Computed values

HSE predicts that a (100)-oriented surface of Co₇Ge₃ (No. 12) (12.0 Å thick) (remark: doubtful) has a workfunction of 4.62 eV. r²SCAN predicts that a (110)-oriented surface of AgPtZrMg (No. 216) (7.0 Å thick) has a workfunction of 3.96 eV. LDA predicts that a (112̄0)-oriented surface of TiZr₂N (No. 194) (4.8 Å thick) has a workfunction of 3.42 eV. r²SCAN gives the (10-10) surface of ScAl2 (P63/mmc) (4.6 Å film) a workfunction of 3.64 eV.